Simulation summary

the reaction cyclo[CCCHCHCH]* → cyclo[CCCCHCH]* + H* on RuAl(100) | non-spin-polarized r2SCAN+rVV10//rev-vdW-DF2 in VASP (remark: the same calculation in rev-vdW-DF2 missed its lab check; these minima needn't be the lowest) | forward barrier from the local minimum just before the transition state: 1.457 eV | reverse barrier from the local minimum just after the transition state: 0.520 eV